First-principles data

When MnFe3(PO4)4 (No. 31) is calculated with r²SCAN+U shifted to the HSE06 gap, the direct absorption onset at α = 1 μm⁻¹ is 3.24 eV, the theoretical energy difference ΔE (absorption onset minus band gap) is 0.08 eV, the direct absorption onset at α = 10 μm⁻¹ is 4.06 eV, the 589 nm absorption coefficient due to k-conserving transitions is 0.00 per μm and the theoretical maximum power conversion efficiency of a 0.5 μm thick solar cell from direct absorption is 2.2 %.
We ran r²SCAN on AlVO4 (aluminium vanadate) (No. 63) and found that its m_e* along a is 3.8 m_0, its electron m* (∥ b) is 4.1 m_0 and its electron effective mass along c is 9.4 m_0.
When intermetallic Sr3Ag2Au3 (No. 63) is calculated with r²SCAN, the CIELAB lightness is 82, the CIELAB a* (+ red, − green) is -5, the CIELAB b* is 6 and the C* is 7.
When CrRh6Cu (P4/mmm) is calculated with r²SCAN, the average volume of chromium atoms by Bader partitioning is 9.3 Å3, the average volume of rhodium atoms by Bader partitioning is 14.6 Å3 and the average volume of copper atoms by Bader partitioning is 10.5 Å3.
We ran r²SCAN on Pd6BiSe (palladium bismuth selenide) (No. 166) and found that its Pd-4d N(E_F) per eV per Pd atom is 0.49, its Bi-6s N(E_F) per eV per Bi atom is 0.18, its Bi-6p N(E_F) per eV per Bi atom is 0.36 and its Se-4p N(E_F) per eV per Se atom is 0.52.
When Sr2AgAu7 (P-4m2) is calculated with r²SCAN, the Sr-4d N(E_F) per eV per Sr atom is 0.50, the Ag-4d N(E_F) per eV per Ag atom is 0.067 and the Au-5d N(E_F) per eV per Au atom is 0.095.
We ran r²SCAN on LaY2Ag4Sn4 (Immm) and found that its EFG V_zz (Ag) is -2.42 ×10²¹ V/m² and its asymmetry parameter η of the Ag EFG tensor is 0.20.
We ran r²SCAN on MgNi6Sb (magnesium nickel antimonide) (No. 25) and found that its EFG V_zz (Mg) is -0.28 ×10²¹ V/m², its asymmetry parameter η of the Mg EFG tensor is 0.14, its unsigned quadrupole coupling constant (QCC) of Mg is 1.37 MHz, its maximum magnesium nuclear quadrupole resonance (NQR) frequency is 0.408 MHz, its EFG V_zz (Sb) is -2.23 ×10²¹ V/m² and its asymmetry parameter η of the Sb EFG tensor is 0.94.
When Sr2PdPt3Sb4 (strontium palladium platinum antimonide) (No. 115) is calculated with r²SCAN, the optical absorption per unit volume of a small spherical particle in water between 400 and 700 nm is 25 μm²/μm³ and the optical absorption per unit volume of a small spherical particle in water between 700 and 1350 nm is 6.6 μm²/μm³.
When InSb2Se (No. 11) is calculated with r²SCAN+rVV10, the elastic modulus c11 is 68.9 GPa, the elastic modulus c12 is 10.0 GPa, the elastic modulus c13 is 0.9 GPa, the elastic modulus c22 is 94.6 GPa, the elastic modulus c23 is 40.6 GPa and the elastic modulus c33 is 69.1 GPa.
We ran r²SCAN+U shifted to the HSE06 gap on LaCrO4 (I41/amd) and found that its zero-frequency electronic refractive index is 2.02, its high-frequency dielectric constant ε_∞ is 4.09, its index of refraction at 589 nm is 2.10, its Δn (long-wavelength limit) is 0.142, its birefringence at 589 nm is 0.129 and its direct absorption onset at α = 1 μm⁻¹ is 2.36 eV.
When Gd6ZnSi2S14 (No. 143) is calculated with r²SCAN, the E_f is -1.84 eV/atom.
When Hf2AsP (No. 194) is calculated with r²SCAN, the absorptive part ε_2 of the interband dielectric function averaged from 800 to 2500 nm is 34.
We ran r²SCAN+rVV10 on La2OBr3 (No. 12) and found that its electron DOS mass m_de is 4.9 m_0, its effective DOS N_c (T = 300 K) is 2.7e+20 cm^-3, its energy of the next conduction band above the lowest one is 0.12 eV, its m_h is 14 m_0, its DOS effective mass m*_DOS (holes) is 12 m_0 and its valence-band effective DOS at room temperature is 1e+21 cm^-3.
When intermetallic Ba2NiZn (No. 160) is calculated with r²SCAN+rVV10 (remark: metallic, and in good metals electrons carry most of the heat), the bulk/shear modulus ratio is 2.81, the longitudinal speed of sound is 2.33 km/s, the transverse sound velocity is 1.14 km/s, the Debye sound velocity v_D is 1.28 km/s, the Debye temperature is 117 K and the minimal lattice thermal conductivity (k_min) is 0.24 W/m·K.
We ran r²SCAN shifted to the HSE06 gap with spin–orbit coupling on PbBeGeO4 (No. 8) and found that its zero-frequency electronic refractive index is 1.94, its high-frequency dielectric constant ε_∞ is 3.76, its index of refraction at 589 nm is 1.99, its Δn (long-wavelength limit) is 0.035, its birefringence at 589 nm is 0.045 and its V_d is 27.
When intermetallic Y3Ni2Al6 (No. 229) is calculated with r²SCAN, the optical absorption per unit volume of a small spherical particle in water between 400 and 700 nm is 13 μm²/μm³ and the optical absorption per unit volume of a small spherical particle in water between 700 and 1350 nm is 3.9 μm²/μm³.
We ran r²SCAN on Y4ScS4 (I4/m) and found that its interband ε_2 at 0.5 eV is 39, its interband ε_2 at 0.75 eV is 36, its interband ε_2 at 1 eV is 34, its interband ε_2 at 1.25 eV is 27, its interband ε_2 at 1.5 eV is 20 and its interband ε_2 at 2 eV is 7.2.
We ran r²SCAN on intermetallic TiPdZn (No. 164) and found that its average volume of titanium atoms by Bader partitioning is 10.0 Å3, its average volume of palladium atoms by Bader partitioning is 20.7 Å3 and its average volume of zinc atoms by Bader partitioning is 14.5 Å3.
When intermetallic Mg8InGa2 (No. 2) is calculated with r²SCAN, the In-5s N(E_F) per eV per In atom is 0.090, the In-5p N(E_F) per eV per In atom is 0.41, the Ga-4s N(E_F) per eV per Ga atom is 0.075 and the Ga-4p N(E_F) per eV per Ga atom is 0.45.
We ran r²SCAN on Pd6SnB2 (C2/m) and found that its bandgap calculated with spin–orbit coupling (SOC) is 0.00 eV.
We ran r²SCAN on intermetallic Mg17PdZn11 (No. 8) and found that its E_f is -0.12 eV/atom.
When D03 Ta3W is calculated with r²SCAN, the ⟨q_Bader⟩(Ta) is 0.31 e and the ⟨q_Bader⟩(W) is -0.93 e.
When K6PtAs2 (potassium platinum arsenide) (No. 166) is calculated with r²SCAN+rVV10, the E_f is -0.44 eV/atom.
When intermetallic YCuAuGa2 (No. 129) is calculated with r²SCAN, the density of states at the Fermi level is 0.43 per eV per atom.
We ran HSE on KIrBeH6 (potassium iridium beryllium hydride) (No. 149) and found that its theoretical direct band gap is 4.17 eV, its bandgap calculated with spin–orbit coupling (SOC) is 3.23 eV and its theoretical lowest direct energy gap with spin–orbit effects is 3.75 eV.
We ran r²SCAN on intermetallic PdCu5Au4 (No. 123) and found that its E_f is -0.08 eV/atom.
When VW4Se10 (vanadium tungsten selenide) (No. 160) is calculated with r²SCAN+rVV10, the site-resolved magnetic moment (V) is 1.02 μB.
When FeSbO4 (I-4m2) is calculated with r²SCAN+U, the total magnetic moment per atom is 0.00 Bohr magnetons per atom.
We ran r²SCAN+U+rVV10 on K2PbCrCl6 (P-1) and found that its E_f is -1.69 eV/atom.
We ran r²SCAN on intermetallic SrCu3Al5 (No. 63) and found that its Sr-4d N(E_F) per eV per Sr atom is 0.43, its Cu-3d N(E_F) per eV per Cu atom is 0.073 and its Al-3p N(E_F) per eV per Al atom is 0.30.
We ran r²SCAN on SrAuSi (P213) and found that its interband ε_2 at 0.5 eV is 40, its interband ε_2 at 0.75 eV is 52, its interband ε_2 at 1 eV is 28, its interband ε_2 at 1.25 eV is 17, its interband ε_2 at 1.5 eV is 21 and its interband ε_2 at 2 eV is 13.